Computed values

Within r²SCAN+rVV10, polar orthorhombic (Pca21) Hf₀.₅Zr₀.₅O₂ with Ga on 6.25% of the cation sites and compensating vacancies on 1.56% of the O sites (coherent with the (001) plane of the polar phase at +3% biaxial strain, in its own most stable orientation, one SQS supercell (Hf₁₅Zr₁₅Ga₂O₆₃)) (remark: not checked against measurements) is found to have a shortest edge of the pseudocubic cell of 4.942 Å, a middle edge of the pseudocubic cell of 5.178 Å and a longest edge of the pseudocubic cell of 5.401 Å.
A vacancy of Zn in wurtzite ZnO [P63mc] (net spin 2 μB at charge 0 and 1 μB at charge -1) was studied in r2SCAN meta-GGA (remark: such values missed their lab check), where its relaxation energy (charge 0, from the geometry of charge -1) equals 0.24 eV, its Huang Rhys factor (charge 0, from the geometry of charge -1) equals 4.3, its effective phonon energy (charge 0, along the 0/-1 configuration coordinate) equals 23 meV, its relaxation energy (charge -1, from the geometry of charge 0) equals 0.24 eV, its Huang Rhys factor (charge -1, from the geometry of charge 0) equals 4.3 and its effective phonon energy (charge -1, along the 0/-1 configuration coordinate) equals 24 meV.
An O atom (bonded to 2 In and 2 Zn; 3.78 Å from the defect) at an O vacancy holding one H (charge +1; as H on metal; the missing O was bonded to 1 In, 1 Ga and 1 Zn; nearest metals Ga at 2.0 Å, In at 2.3 Å, Zn at 2.5 Å, Ga at 2.8 Å and Ga at 3.2 Å) in glassy InGaZnO₄ was studied in LAK on r²SCAN geometries (remark: such values missed their lab check; a learned potential made the glass), where its quadrupole coupling C_Q of ¹⁷O equals -1.73 MHz.
Experiment gives IrO2 (P42/mnm) a formation enthalpy of -249.4 kJ/mol, or -0.8616 eV/atom (tetragonal, 298 K). IrO2 [P42/mnm] was studied in rev-vdW-DF2 (remark: not checked against measurements), where its formation energy equals -0.94 eV/atom.
the reaction SiHN(C(CH3)(NCH3))(CH3)* → Me-amd* + SiH* on ScSi(010) (Me-amd: N,N'-dimethylacetamidinate) was studied in non-spin-polarized r²SCAN+rVV10//rev-vdW-DF2 in VASP (remark: the same calculation in rev-vdW-DF2 missed its lab check; these minima needn't be the lowest), where its forward barrier from the local minimum just before the transition state equals 0.049 eV and its reverse barrier from the local minimum just after the transition state equals 0.332 eV.
Within ωB97X-D3(BJ), the gas-phase silylation RuCp2 + SiH4 → Ru(SiH3)Cp + CpH is found to have a reaction entropy at 298 K and 1 bar of 78.2 J/(mol K) and a zero-point contribution to the reaction enthalpy of 0.8 kJ/mol.
Within r²SCAN + Kubo-Greenwood on PBEsol geometries, antisite disorder in tetragonal Os₂Al₃ [I4/mmm, #139] (long-range order parameter 0.00, where 1 is ordered and 0 random, begun with parallel moments, atoms at rest, averaged over directions) (remark: not checked against measurements; the lattice partly rebuilt itself on relaxing; a cell changed shape, which a film might not allow; this functional tends to overestimate metals' moments) is found to have a residual resistivity of one spin channel alone (spin parallel to the starting moments) of 600 μΩ cm and a residual resistivity of one spin channel alone (spin antiparallel to the starting moments) of 600 μΩ cm.
Within ωB97M-V/SMD//B3LYP-D4, the second transition state in the aqueous cleavage of the Si-O bond of Si(OH)2F-OSi(OH)3 (a cluster model of SiO2) by acid hydrolysis with H3O⁺ (3 further explicit waters, etchant at 1 mol/L, associative path; at this point: H transfer) is found to have a Si-O Wiberg bond order (bond to the leaving group) of 0.57, an intrinsic atomic orbital charge on the central Si of 1.95 e and an intrinsic atomic orbital charge on the leaving O of -1.04 e.
Within DFT-LDA, monoclinic Hf₀.₅Zr₀.₅O₂ (P21/c) with uncompensated O vacancies on 1.56% of O sites (coherent with the (111) plane of the polar phase at -2% biaxial strain, in its own most stable orientation, one SQS supercell (Hf₁₆Zr₁₆O₆₃)) (remark: not checked against measurements; the monoclinic phase is strongly distorted) is found to have a mean static permittivity (at fixed strain) of 21.2, a static permittivity normal to the film (at fixed strain, with its long axis at about 55° to the film's normal, its twofold axis at about 55° to the film's normal and the normal within its acute angle) of 20.3, a mean optical permittivity of 5.34, a lowest principal static permittivity (at fixed strain) of 16.3, a middle principal static permittivity (at fixed strain) of 20.4 and a highest principal static permittivity (at fixed strain) of 26.8.
gaseous Co(acac)2 (acac: acetylacetonate) was studied in ωB97M-V//ωB97X-D3(BJ), where its ground-state spin multiplicity equals 4.
The reaction MoO2Cl2 → MoO2Cl* + Cl* at a full inhibitor layer of pivalic acid (bound by tBuCOOH → C5H9O2* + ½ H2; 3.9 per nm²) on clean TiN(100) (simulation cell cross-section 1.78 nm²) was studied in r²SCAN+rVV10 (remark: not checked against measurements; its electronic state is in doubt; the reference layer relaxed to a lower form), where its transition-state energy (relative to the separated reactants) equals 1.12 eV and its shift of the transition-state energy by the inhibitor (inhibited less uninhibited surface, each at its best site) equals 5.07 eV.
Within r²SCAN ΔSCF on r²SCAN+rVV10 geometries, a Cl atom (in Cl3OW; bonded to W, and to Ir of the surface; Cl-W 2.37 Å, Cl-surface Ir 2.45 Å) of reacted WOCl4 (split into Cl3OW (on Ir) and Cl (on Ir)) on clean (111) surface of iridium (areal coverage of 0.98 per square nanometer) (remark: not checked against measurements; other products may be lower) is found to have a core-level Cl 2p3/2 binding-energy shift (relative to Cl bonded to W in gaseous WOCl4, after adding the adsorbate-free surface's work function) of -1.59 eV, an initial-state part of the Cl 2p3/2 shift (relative to Cl bonded to W in gaseous WOCl4, after adding the adsorbate-free surface's work function) of 0.99 eV and a final-state (screening) part of the Cl 2p3/2 shift (relative to Cl bonded to W in gaseous WOCl4, after adding the adsorbate-free surface's work function) of -2.58 eV.